First-principles data

KPbPu2Cl8 in P2/m
functional: r²SCAN+U
states at the Fermi level per eV per atom of its element (Pb 6s): 0.001
states at the Fermi level per eV per atom of its element (Pb 6p): 0.046
states at the Fermi level per eV per atom of its element (Pu 6d): 0.013
states at the Fermi level per eV per atom of its element (Pu 5f): 2.37
states at the Fermi level per eV per atom of its element (Cl 3p): 0.020

Nb3C2 in P-3m1
functional: r2SCAN
states at the Fermi level per eV per atom of its element (Nb 4d): 0.50
states at the Fermi level per eV per atom of its element (C 2p): 0.080

SrHfPt in P4/nmm
functional: r2SCAN
states at the Fermi level per eV per atom of its element (Sr 4d): 0.65
states at the Fermi level per eV per atom of its element (Hf 5d): 0.98
states at the Fermi level per eV per atom of its element (Pt 5d): 0.13

Hf2TaN4 in Fd-3m
functional: r2SCAN
states at the Fermi level per eV per atom of its element (Hf 5d): 0.78
states at the Fermi level per eV per atom of its element (Ta 5d): 0.68
states at the Fermi level per eV per atom of its element (N 2p): 0.087

Y6SiTe3S2 in C2/m
functional: r²SCAN+rVV10
states at the Fermi level per eV per atom of its element (Y 4d): 0.61
states at the Fermi level per eV per atom of its element (Si 3p): 0.10
states at the Fermi level per eV per atom of its element (Te 5s): 0.005
states at the Fermi level per eV per atom of its element (Te 5p): 0.084
states at the Fermi level per eV per atom of its element (S 3p): 0.045

Ag2ZnGa3 in Pmm2
functional: r2SCAN
states at the Fermi level per eV per atom of its element (Ag 4d): 0.059
states at the Fermi level per eV per atom of its element (Zn 3d): 0.008
states at the Fermi level per eV per atom of its element (Ga 4s): 0.10
states at the Fermi level per eV per atom of its element (Ga 4p): 0.33

Na4UZr3Te8 in R-3m
functional: r²SCAN+rVV10
states at the Fermi level per eV per atom of its element (U 6d): 0.51
states at the Fermi level per eV per atom of its element (U 5f): 0.35
states at the Fermi level per eV per atom of its element (Zr 4d): 1.57
states at the Fermi level per eV per atom of its element (Te 5s): 0.004
states at the Fermi level per eV per atom of its element (Te 5p): 0.096

Ca2RhAu in P4/mmm
functional: r2SCAN
states at the Fermi level per eV per atom of its element (Ca 3d): 0.13
states at the Fermi level per eV per atom of its element (Rh 4d): 0.32
states at the Fermi level per eV per atom of its element (Au 5d): 0.027

Zr3VFe4 in P4/mmm
functional: r2SCAN
states at the Fermi level per eV per atom of its element (Zr 4d): 0.41
states at the Fermi level per eV per atom of its element (V 3d): 0.51
states at the Fermi level per eV per atom of its element (Fe 3d): 0.70

Co3Si in Fm-3m
functional: r2SCAN
states at the Fermi level per eV per atom of its element (Co 3d): 0.80
states at the Fermi level per eV per atom of its element (Si 3p): 0.22

CaLa2Mn3O9 in P-3c1
functional: r²SCAN+U
states at the Fermi level per eV per atom of its element (Ca 3d): 0.004
states at the Fermi level per eV per atom of its element (La 5d): 0.005
states at the Fermi level per eV per atom of its element (La 4f): 0.002
states at the Fermi level per eV per atom of its element (Mn 3d): 0.24
states at the Fermi level per eV per atom of its element (O 2p): 0.057

Ti3Mo2Zn in Cmmm
functional: r2SCAN
states at the Fermi level per eV per atom of its element (Ti 3d): 0.84
states at the Fermi level per eV per atom of its element (Mo 4d): 0.75
states at the Fermi level per eV per atom of its element (Zn 3d): 0.021

rhombohedral PuGa3
functional: r2SCAN
states at the Fermi level per eV per atom of its element (Pu 6d): 0.29
states at the Fermi level per eV per atom of its element (Pu 5f): 1.44
states at the Fermi level per eV per atom of its element (Ga 4s): 0.021
states at the Fermi level per eV per atom of its element (Ga 4p): 0.16

Ba2PdGe in Amm2
functional: r2SCAN
states at the Fermi level per eV per atom of its element (Ba 5d): 0.39
states at the Fermi level per eV per atom of its element (Pd 4d): 0.17
states at the Fermi level per eV per atom of its element (Ge 4s): 0.006
states at the Fermi level per eV per atom of its element (Ge 4p): 0.44

VNi4P2 in P42/mnm
functional: r2SCAN
states at the Fermi level per eV per atom of its element (V 3d): 1.05
states at the Fermi level per eV per atom of its element (Ni 3d): 0.47
states at the Fermi level per eV per atom of its element (P 3p): 0.20

purple plague (AuAl2) in Fm-3m
functional: r2SCAN
states at the Fermi level per eV per atom of its element (Au 5d): 0.052
states at the Fermi level per eV per atom of its element (Al 3p): 0.33

Sc2FeCu in P4/mmm
functional: r2SCAN
states at the Fermi level per eV per atom of its element (Sc 3d): 0.73
states at the Fermi level per eV per atom of its element (Fe 3d): 1.39
states at the Fermi level per eV per atom of its element (Cu 3d): 0.10

La3Ag2Ga in P4/mmm
functional: r2SCAN
states at the Fermi level per eV per atom of its element (La 5d): 1.09
states at the Fermi level per eV per atom of its element (La 4f): 0.11
states at the Fermi level per eV per atom of its element (Ag 4d): 0.074
states at the Fermi level per eV per atom of its element (Ga 4s): 0.039
states at the Fermi level per eV per atom of its element (Ga 4p): 0.34

Y5Ir4Sn in P4/mmm
functional: r2SCAN
states at the Fermi level per eV per atom of its element (Y 4d): 0.23
states at the Fermi level per eV per atom of its element (Ir 5d): 0.31
states at the Fermi level per eV per atom of its element (Sn 5s): 0.048
states at the Fermi level per eV per atom of its element (Sn 5p): 0.28

Sr2AgZn4Al3 in P-4m2
functional: r2SCAN
states at the Fermi level per eV per atom of its element (Sr 4d): 0.69
states at the Fermi level per eV per atom of its element (Ag 4d): 0.059
states at the Fermi level per eV per atom of its element (Zn 3d): 0.012
states at the Fermi level per eV per atom of its element (Al 3p): 0.58

TbNi4B in P6/mmm
functional: r2SCAN
states at the Fermi level per eV per atom of its element (Tb 5d): 0.28
states at the Fermi level per eV per atom of its element (Ni 3d): 0.34
states at the Fermi level per eV per atom of its element (B 2p): 0.22

NiSn in P6/mmm
functional: r2SCAN
states at the Fermi level per eV per atom of its element (Ni 3d): 0.61
states at the Fermi level per eV per atom of its element (Sn 5s): 0.11
states at the Fermi level per eV per atom of its element (Sn 5p): 0.46

VFe4Ge in C2/m
functional: r2SCAN
states at the Fermi level per eV per atom of its element (V 3d): 0.75
states at the Fermi level per eV per atom of its element (Fe 3d): 0.58
states at the Fermi level per eV per atom of its element (Ge 4s): 0.050
states at the Fermi level per eV per atom of its element (Ge 4p): 0.13

Hf4C2AsP in P-6m2
functional: r2SCAN
states at the Fermi level per eV per atom of its element (Hf 5d): 0.64
states at the Fermi level per eV per atom of its element (C 2p): 0.10
states at the Fermi level per eV per atom of its element (As 4s): 0.011
states at the Fermi level per eV per atom of its element (As 4p): 0.26
states at the Fermi level per eV per atom of its element (P 3p): 0.16

Hf3Rh2Pd in P4/mmm
functional: r2SCAN
states at the Fermi level per eV per atom of its element (Hf 5d): 0.81
states at the Fermi level per eV per atom of its element (Rh 4d): 0.62
states at the Fermi level per eV per atom of its element (Pd 4d): 0.28

Y6GaTe3Se2 in C2/m
functional: r²SCAN+rVV10
states at the Fermi level per eV per atom of its element (Y 4d): 0.65
states at the Fermi level per eV per atom of its element (Ga 4s): 0.005
states at the Fermi level per eV per atom of its element (Ga 4p): 0.17
states at the Fermi level per eV per atom of its element (Te 5s): 0.004
states at the Fermi level per eV per atom of its element (Te 5p): 0.086
states at the Fermi level per eV per atom of its element (Se 4p): 0.052

Pr5Ru3Al2 in I213
functional: r2SCAN
states at the Fermi level per eV per atom of its element (Pr 5d): 0.54
states at the Fermi level per eV per atom of its element (Ru 4d): 0.45
states at the Fermi level per eV per atom of its element (Al 3p): 0.52

Ti5NbAl4 in P4/mmm
functional: r2SCAN
states at the Fermi level per eV per atom of its element (Ti 3d): 0.83
states at the Fermi level per eV per atom of its element (Nb 4d): 0.85
states at the Fermi level per eV per atom of its element (Al 3p): 0.17

CsCdAmTe3 in Cmcm
functional: r²SCAN+rVV10
states at the Fermi level per eV per atom of its element (Cd 4d): 0.007
states at the Fermi level per eV per atom of its element (Am 6d): 0.062
states at the Fermi level per eV per atom of its element (Am 5f): 1.62
states at the Fermi level per eV per atom of its element (Te 5s): 0.003
states at the Fermi level per eV per atom of its element (Te 5p): 0.28

Co5CuAl6 in Cmmm
functional: r2SCAN
states at the Fermi level per eV per atom of its element (Co 3d): 0.41
states at the Fermi level per eV per atom of its element (Cu 3d): 0.10
states at the Fermi level per eV per atom of its element (Al 3p): 0.15

Mg4Au3Sn in R-3m
functional: r2SCAN
states at the Fermi level per eV per atom of its element (Au 5d): 0.048
states at the Fermi level per eV per atom of its element (Sn 5s): 0.061
states at the Fermi level per eV per atom of its element (Sn 5p): 0.41

Rb2Pd2US4 in C2/m
functional: r2SCAN
states at the Fermi level per eV per atom of its element (Pd 4d): 0.37
states at the Fermi level per eV per atom of its element (U 6d): 0.067
states at the Fermi level per eV per atom of its element (U 5f): 0.50
states at the Fermi level per eV per atom of its element (S 3p): 0.14